At the r2SCAN+rVV10 shifted to the HSE06 gap level, Tb4OsBr4 (space group C2/c, #15) shows a static index of refraction (electronic only) of 2.91, an optical dielectric constant of 8.45, a refractive index at a wavelength of 589 nm of 3.58, a long-wavelength Δn of 0.158, a birefringence at 589 nm of 1.010 and a direct absorption onset at α = 1 μm⁻¹ of 1.46 eV.
According to r2SCAN+rVV10 shifted to the HSE06 gap, C8H18N8O4S2 (space group P21/c) has a static index of refraction (electronic only) of 1.73, an optical dielectric constant of 3.01, a refractive index at a wavelength of 589 nm of 1.77, a long-wavelength Δn of 0.240, a birefringence at 589 nm of 0.270 and an Abbe number V_d of 27.
According to r2SCAN shifted to the HSE06 gap, K2PtTe3O12 (space group R-3m, #166) has a static index of refraction (electronic only) of 1.97, an optical dielectric constant of 3.87, a refractive index at a wavelength of 589 nm of 2.03, a long-wavelength Δn of 0.040, a birefringence at 589 nm of 0.055 and an Abbe number V_d of 20.
At the r2SCAN+rVV10 shifted to the HSE06 gap level, C5H4NI (space group Fdd2, #43) shows a static index of refraction (electronic only) of 1.88, an optical dielectric constant of 3.55, a refractive index at a wavelength of 589 nm of 1.94, a long-wavelength Δn of 0.498, a birefringence at 589 nm of 0.562 and an Abbe number V_d of 21.
At the r2SCAN+rVV10 shifted to the HSE06 gap level, C2H5ClZn (space group Pbca, #61) shows a static index of refraction (electronic only) of 1.76, an optical dielectric constant of 3.10, a refractive index at a wavelength of 589 nm of 1.79, a long-wavelength Δn of 0.111, a birefringence at 589 nm of 0.128 and an Abbe number V_d of 33.
At the r2SCAN+rVV10 shifted to the HSE06 gap level, C7H10I2N2OSe (space group P-1) shows a static index of refraction (electronic only) of 2.04, an optical dielectric constant of 4.17, a refractive index at a wavelength of 589 nm of 2.21, a long-wavelength Δn of 0.848, a birefringence at 589 nm of 1.134 and a direct absorption onset at α = 1 μm⁻¹ of 3.09 eV.
At the r2SCAN+rVV10 shifted to the HSE06 gap level, Sr4BiSbO (space group Cmcm, #63) shows a static index of refraction (electronic only) of 2.76, an optical dielectric constant of 7.64, a refractive index at a wavelength of 589 nm of 3.33, a long-wavelength Δn of 0.088, a birefringence at 589 nm of 0.181 and a direct absorption onset at α = 1 μm⁻¹ of 1.65 eV.
At the r2SCAN+rVV10 shifted to the HSE06 gap level, C10H14CuN4O12 (space group P-1) shows a static index of refraction (electronic only) of 1.64, an optical dielectric constant of 2.70, a refractive index at a wavelength of 589 nm of 1.66, a long-wavelength Δn of 0.345, a birefringence at 589 nm of 0.365 and an Abbe number V_d of 45.
At the r2SCAN+rVV10 shifted to the HSE06 gap level, CsCu2IBrCl (space group P21/m) shows a static index of refraction (electronic only) of 1.96, an optical dielectric constant of 3.84, a refractive index at a wavelength of 589 nm of 2.02, a long-wavelength Δn of 0.055, a birefringence at 589 nm of 0.068 and an Abbe number V_d of 23.
At the r2SCAN+U shifted to the HSE06 gap level, LiHf2VF11 (space group C2/m, #12) shows a static index of refraction (electronic only) of 1.51, an optical dielectric constant of 2.29, a refractive index at a wavelength of 589 nm of 1.53, a long-wavelength Δn of 0.045, a birefringence at 589 nm of 0.056 and an Abbe number V_d of 41.
According to r2SCAN+rVV10 shifted to the HSE06 gap, C19H17NO3 (space group P-1, #2) has a static index of refraction (electronic only) of 1.87, an optical dielectric constant of 3.48, a refractive index at a wavelength of 589 nm of 1.99, a long-wavelength Δn of 0.537, a birefringence at 589 nm of 0.679 and an Abbe number V_d of 6.3.
According to r2SCAN shifted to the HSE06 gap, Li2Sc2NiPdPb2 (space group P-4m2, #115) has a static index of refraction (electronic only) of 4.73, an optical dielectric constant of 22.4, a refractive index at a wavelength of 589 nm of 4.65, a long-wavelength Δn of 0.031, a birefringence at 589 nm of 0.185 and a direct absorption onset at α = 1 μm⁻¹ of 0.85 eV.